wurtzite AlN (space group P6₃mc), pair made of a scandium atom occupying an aluminum lattice site and a nitrogen vacancy (ScAl–VN), charge -1, spin 1, about Cs symmetry, nucleus: N with 4 Al at 1.87 to 1.93 Å, 3.56 Å from the atom with the most spin, mean of 4 alike
functional: r2SCAN on HSE06 geometries
remark: in a test radical the isotropic part was over 25% off the all-electron value
¹⁴N isotropic hyperfine coupling constant: 12.4 MHz
¹⁴N anisotropic hyperfine constant b (A∥ = a + 2b): 1.27 MHz

beta-Si₃N₄, rhodium interstitial (Rhᵢ), charge -2, spin 1/2, about C3h symmetry, nucleus: N with 3 Si at 1.73 to 1.78 Å and 1 Rh at 2.55 Å, 2.55 Å from the atom with the most spin, mean of 3 alike
functional: DD-PBE0 on HSE06 geometries
remark: this charge is never the stable one
¹⁴N isotropic hyperfine coupling constant: 16.2 MHz
¹⁴N anisotropic hyperfine constant b (A∥ = a + 2b): 2.72 MHz
¹⁴N nuclear quadrupole coupling constant: -1.67 MHz
Voronoi spin population of the atom: 0.056 electrons

hexagonal BN, pair made of a nitrogen-on-boron antisite defect and the hydrogen interstitial (N_B–Hᵢ), at the measured lattice, charge -2, spin 1/2, about C1 symmetry, nucleus: N with 1 N at 1.35 Å and 2 B at 1.44 to 1.51 Å, 1.35 Å from the atom with the most spin
functional: PBEsol on HSE06 geometries
¹⁴N isotropic hyperfine coupling constant: 38.5 MHz
¹⁴N anisotropic hyperfine constant b (A∥ = a + 2b): 20.0 MHz
¹⁴N nuclear quadrupole coupling constant: 3.38 MHz
Voronoi spin population of the atom: 0.345 electrons

wurtzite GaN (space group P63mc), Fe on Ga's site next to Sc on Ga's site, charge +1, spin 2, about C1 symmetry, nucleus: N with 1 Fe at 1.94 Å and 3 Ga at 1.96 to 1.97 Å, 1.94 Å from the atom with the most spin, mean of 2 alike
functional: PBEsol on HSE06 geometries
¹⁴N isotropic hyperfine coupling constant: 6.31 MHz
¹⁴N anisotropic hyperfine constant b (A∥ = a + 2b): 1.46 MHz
¹⁴N nuclear quadrupole coupling constant: -0.80 MHz
Voronoi spin population of the atom: 0.198 electrons

rutile GeO₂ (space group P4₂/mnm), pair made of a fluorine atom occupying an oxygen lattice site and a nitrogen atom occupying an oxygen lattice site (FO–NO), charge +1, spin 1/2, about C2v symmetry, nucleus: N with 3 Ge at 1.89 to 1.97 Å, part of the defect and with the most spin
functional: HSE06
¹⁴N isotropic hyperfine coupling constant: 35.7 MHz
¹⁴N anisotropic hyperfine constant b (A∥ = a + 2b): 42.7 MHz
¹⁴N nuclear quadrupole coupling constant: 3.51 MHz
EFG asymmetry parameter η: 0.13
Voronoi spin population of the atom: 0.895 electrons
site-projected net spin of s character (PAW sphere): 0.024 electrons

Si2N2O (space group Cmc21), Mn on Si's site, charge 0, spin 3/2, about C1 symmetry, nucleus: N with 2 Si at 1.71 to 1.72 Å and 1 Mn at 1.82 Å, 1.82 Å from the atom with the most spin
functional: HSE06
¹⁴N isotropic hyperfine coupling constant: -5.59 MHz
¹⁴N anisotropic hyperfine constant b (A∥ = a + 2b): -1.67 MHz
¹⁴N nuclear quadrupole coupling constant: -2.62 MHz
EFG asymmetry parameter η: 0.64
Voronoi spin population of the atom: -0.005 electrons
site-projected net spin of s character (PAW sphere): -0.006 electrons

bixbyite In₂O₃ (space group Ia-3), pair made of a nitrogen atom occupying an oxygen lattice site and an indium vacancy (NO–VIn), charge 0, spin 1, on the In site with 6 O at a mean 2.19 Å, about C1 symmetry, nucleus: N with 1 O at 1.24 Å and 2 In at 2.50 to 2.54 Å, part of the defect and with the most spin
functional: DD-PBE0 on HSE06 geometries
¹⁴N isotropic hyperfine coupling constant: 21.2 MHz
¹⁴N anisotropic hyperfine constant b (A∥ = a + 2b): -16.5 MHz
¹⁴N nuclear quadrupole coupling constant: 1.72 MHz
Voronoi spin population of the atom: 1.202 electrons

beta-Ga₂O₃, pair made of a lithium atom occupying a gallium lattice site and a nitrogen atom occupying an oxygen lattice site (LiGa–NO), charge +2, spin 1/2, on the Ga site with 4 O at a mean 1.84 Å and the O site with 3 Ga at a mean 1.87 Å, about C1 symmetry, nucleus: N with 2 O at 1.33 to 1.34 Å, 1 Ga at 2.06 Å and 1 Li at 2.15 Å, part of the defect and with the most spin
functional: r2SCAN on HSE06 geometries
remark: in a test radical the isotropic part was over 25% off the all-electron value
¹⁴N isotropic hyperfine coupling constant: 56.3 MHz
¹⁴N anisotropic hyperfine constant b (A∥ = a + 2b): 34.4 MHz

theta-Al₂O₃, pair made of a nitrogen atom occupying an oxygen lattice site and a nitrogen atom occupying an oxygen lattice site (NO–NO), charge -1, spin 1/2, on the O site with 3 Al at a mean 1.79 Å and the O site with 3 Al at a mean 1.79 Å, about C2h symmetry, nucleus: N with 3 Al at 1.78 to 1.85 Å, part of the defect and with the most spin, mean of 2 alike
functional: DD-PBE0 on HSE06 geometries
remark: this charge is never the stable one
¹⁴N isotropic hyperfine coupling constant: 43.2 MHz
¹⁴N anisotropic hyperfine constant b (A∥ = a + 2b): 23.8 MHz
¹⁴N nuclear quadrupole coupling constant: 2.55 MHz
Voronoi spin population of the atom: 0.475 electrons

monoclinic HfO₂ (space group P2₁/c), pair made of a nitrogen atom occupying an oxygen lattice site and a titanium atom occupying a hafnium lattice site (NO–TiHf), charge 0, spin 1/2, on the O site with 3 Hf at a mean 2.08 Å, about C1 symmetry, nucleus: N with 1 Ti at 1.95 Å and 2 Hf at 2.16 to 2.22 Å, part of the defect and with the most spin
functional: HSE06
remark: this charge is never the stable one
¹⁴N isotropic hyperfine coupling constant: 19.1 MHz
¹⁴N anisotropic hyperfine constant b (A∥ = a + 2b): 36.3 MHz
¹⁴N nuclear quadrupole coupling constant: 6.05 MHz
EFG asymmetry parameter η: 0.19
Voronoi spin population of the atom: 0.851 electrons
site-projected net spin of s character (PAW sphere): 0.017 electrons